compound & symmetry & case & functional & remark & result \\
\hline
sodium bismuth indium selenide (Na$_2$BiInSe$_4$) & P2/m & Na$_{\mathrm{In}}$[0] center, supercell size: 32 atoms, reference: pure elements & PBEsol+D3(BJ) & doubtful: it includes the strain energy of another functional's geometry & defect formation enthalpy ΔH$_f$ 0.95 eV \\
H1 Na2 P1 Zn1(100) surface & P2$_1$/m & slab thickness = 12.0 Å & r2SCAN+D3(BJ)-ATM & - & IP 2.20 eV \\
Ni$_4$Cu$_3$Al intermetallic & I4/mmm & - & DFT (PBEsol) & - & volume 11.0 Å3/atom \\
C54 TiSi2 & Fddd & Rh substituting for Ti, 25% Rh & AM05 & - & density of states within about 0.4 eV of the Fermi energy 0.395 states/eV per atom \\